DFT results

Calculations on the reaction cyclo[C(C)CCCCHCH]* → CC(C)CHCHCC* on Ru(10-15) with RPBE//rev-vdW-DF2 yield an activation barrier from the adsorbed reactant of 0.70 eV.

With optB88-vdW//rev-vdW-DF2, we obtain for the loss of one H atom from adsorbed H2O to the Rh(111) surface, leaving OH* and H*, at a CO precoverage of 9.9 per nm² (A = 1.01 nm²) (remark: the same calculation in rev-vdW-DF2 missed its lab check on clean surfaces' barriers) an activation barrier from the adsorbed reactant of 1.52 eV, a reverse activation barrier from the separately adsorbed products of 0.78 eV, an energy of the transition state relative to the gas-phase reactant of 0.72 eV and an energy of the transition state less that on the clean surface, both relative to the gas of 0.28 eV.

With r2SCAN+rVV10//rev-vdW-DF2, we obtain for the reaction MoO2Cl2* → MoOCl2* + O* on Mo(321) (remark: the same calculation in rev-vdW-DF2 missed its lab check; it probably has a faster way to split) an activation barrier from the adsorbed reactant of 0.25 eV and an energy of the transition state relative to the gas-phase reactant of -6.57 eV.

Calculations on HN(CH3)2* dissociation to N(CH3)2* + H* on the TiN(100) surface exposing both N and Ti with RPBE//rev-vdW-DF2 yield an activation barrier from the adsorbed reactant of 1.15 eV and an energy of the transition state relative to the gas-phase reactant of 0.96 eV.

Calculations on the dissociation of adsorbed cyclo[CH(SiCl2)CHCHCHCH] into adsorbed Cp and SiCl2 on the Si-terminated C49-TiSi2(021) surface (lattice parameters a < c < b) with rev-vdW-DF2 (remark: this method missed its lab check) yield an activation barrier from the adsorbed reactant of 0.63 eV.

Calculations on scission of surface-bound CHCHCCO into surface-bound CHCHC and CO on Ir(111) with optB88-vdW//rev-vdW-DF2 (remark: the same calculation in rev-vdW-DF2 missed its lab check) yield an activation barrier from the adsorbed reactant of 0.36 eV.

With r2SCAN+rVV10//rev-vdW-DF2, we obtain for the reaction CH2* → CH* + H* on Si-terminated hexagonal MoSi2(10-11) (remark: the same calculation in rev-vdW-DF2 missed its lab check) an activation barrier from the adsorbed reactant of 0.92 eV.

With rev-vdW-DF2, we obtain for CHNH* dissociation to HCN* + H* over ε-TaN(10-11) with N termination (remark: this method missed its lab check) an activation barrier from the adsorbed reactant of 1.15 eV.